{"compound": "Rb₂Bi₂(SeO₃)₃F₂", "space_group": "Cm", "system": "p-type carriers", "method": "r²SCAN + SOC", "maximum S²σ/τ at 300 K [×10¹⁰ W/(m K² s)]": 7.4, "maximum S²σ/τ at 600 K [×10¹⁰ W/(m K² s)]": 9.5, "maximum S²σ/τ at 900 K [×10¹⁰ W/(m K² s)]": 9.4}
{"compound": "samarium metaborate (SmB₃O₆)", "space_group": "C2/c", "system": "CB electrons", "method": "r²SCAN + SOC", "maximum S²σ/τ at 300 K [×10¹⁰ W/(m K² s)]": 19, "maximum S²σ/τ at 600 K [×10¹⁰ W/(m K² s)]": 31, "maximum S²σ/τ at 900 K [×10¹⁰ W/(m K² s)]": 37}